DFT results

compound & symmetry & case & functional & remark & result \\
\hline
hexagonal tungsten carbide (WC) & No. 187 & gold-for-tungsten substitution & r²SCAN & - & Bader charge on Au 0.01 e; μ(Au) 0 Bohr magnetons; defect relaxation volume 3.2 Å3; shortest Au-C interatomic distance 2.34 angstrom; shortest Au-W interatomic distance 2.82 angstrom \\
gold interstitial in amorphous Ni$_{60}$Nb$_{40}$ & - & seeded in the largest open-volume sites and relaxed, site-averaged & r²SCAN & a learned potential made the glass & Bader charge of Au at its equilibrium site -1.07 e; V$_{Bader}$(Au) at the energy minimum 18.9 Å3; Au magnetic moment at the energy minimum 0 Bohr magnetons; shortest interatomic distance from Au after relaxation 2.48 angstrom \\